First-principles data

TiV6Ga [Amm2], on the lattice of TiNb6Ga
functional: r2SCAN
average nearest-neighbor distance ⟨dNN⟩: 2.726 angstrom
avg. NN distance at the V site (14 neighbors): 3.010 angstrom

NaLuSb₂O₆ [R3, rhombohedral]
functional: SevenNet-l3i5 (machine-learned potential)
heat of formation: -2.0 eV per atom

LaTaN₂O [Ima2, orthorhombic]
functional: r2SCAN
bulk modulus B0: 198 GPa

Na2GeBr4 [Cmmm]
functional: MACE-MPA-0 (machine-learned potential)
Hill-averaged shear modulus GH: 7.81 GPa
Young's modulus (Voigt–Reuss–Hill average): 19.87 GPa
VRH Poisson's ratio: 0.272
aggregate compressional wave velocity VP: 2.752 km/s
transverse wave speed cT in a polycrystalline solid: 1.539 km/s
Debye characteristic temperature from elastic data: 161.5 K

cubic titanium trialuminide, +4.5% shear strain between [110] and [001]
functional: PBEsol
remark: without LO-TO splitting
highest phonon wavenumber at q = 0 (without LO–TO splitting): 368 cm^-1

Ga₅NP₄ [R3m, rhombohedral]
functional: PBEsol
bulk modulus B0: 92 GPa

Ca₃Zn₂Ga [P4/mmm, tetragonal]
functional: HSE06
heat of formation: -0.3 eV per atom

Zn₃S₂Se [R3m, rhombohedral]
functional: PBE0
theoretical lowest direct band-gap energy E_dir: 3.423 eV